Cs2MnBr5 (space group No. 123) / r2SCAN+U+rVV10 / total magnetic moment per atom 0.0 μ_B/atom
C12H10Cl2HgN4 (space group P-1) / r2SCAN+rVV10 / hole effective mass mh* at 4° to the [1−1−1] axis 1.4 m_0 / hole effective mass mh* at 10° to the [1−11] axis 8.2 m_0 / hole effective mass mh* at 16° to the [110] axis 20 m_0
C15H17Cl2NO (space group Cc) / r2SCAN+rVV10 / energy separation between the two highest valence bands 0.00 eV
La2Zn5Si (space group No. 63) / r²SCAN / number of electrons in occupied 5d states per La atom 2.8 / barycentre of the filled part of the La 5d band referenced to the Fermi energy -2.15 eV / number of electrons in occupied 4f states per La atom 0.2 / barycentre of the filled part of the La 4f band referenced to the Fermi energy -1.42 eV / number of electrons in occupied 3d states per Zn atom 9.9 / barycentre of the filled part of the Zn 3d band referenced to the Fermi energy -7.37 eV
BaMgGa2Sn2 (space group P-3m1) / r²SCAN / DOS at EF with SOC 0.25 per eV per atom
Sr5Au2Bi5 (space group No. 12) / r2SCAN+rVV10 / mean atomic volume 33 A^3/atom
CuMn3Fe8O16 (space group R3m) / r2SCAN+U / magnetization 0.91 T / spin polarization at the Fermi level 92 %
Hg3GaAsSCl4 (space group No. 186) / r2SCAN+rVV10 / convex hull distance ΔE_hull 0.0 meV atom⁻¹ / cohesive energy per atom 2.50 eV/atom / mass per unit volume 5.69 g/cm³ / formation energy with SOC -0.841 eV/atom
Tl2AgZnF6 (space group I4/mmm) / r²SCAN / calculated bandgap energy 0.5 eV
CaZn5Al2 (space group No. 71) / r²SCAN / mean atomic volume 18 A^3/atom
Y2RhIrZn (space group No. 44) / r²SCAN / Fermi-level density of states 0.48 per eV per atom
BaNd2S4 (space group No. 62) / r2SCAN+rVV10 / electron band mass 0.58 m_0